Computed values

At the HISS level, a Ge dangling bond (backed by two Si and one Ge) with added SH near the interface of SiO2 on relaxed Si0.5Ge0.5(001) (0.9 Å into the Si0.5Ge0.5 from interface 1) (remark: one site in one model; the site was built around H, so may be tight; a lower structure may be missing; not checked against measurements) shows a passivation reaction energy (negative if exothermic) exchanging atoms with orthorhombic S8 and H2 molecules (Fermi level at mid-gap of Si0.5Ge0.5) of -1.30 eV and a ΔE_pass for H₂S → 1/2 H₂ passivation (exothermic < 0), EF at midgap of Si₀.₅Ge₀.₅ of -0.80 eV.